When SrCaNi2H6 (P4/mmm) is calculated with r2SCAN, for the best-conducting or the mean polarisation, the first plasmon energy E_p (best-conducting or mean polarisation) is 1.88 eV.

When cubic In4Nb (Im-3m, #229) is calculated with r2SCAN, the formation energy per atom is 0.0 eV/atom.

We ran strained cells' stresses (r2SCAN+rVV10) on monoclinic Bi4Pb7Se13 (C2/m, #12) and found that its P-wave modulus M as provided to AMSET is 73 GPa.

We ran r2SCAN+rVV10 on the (001) surface of Li3Nd2(BO3)3 (P21/c) and found that its γ_surf is 1.2 J/m2.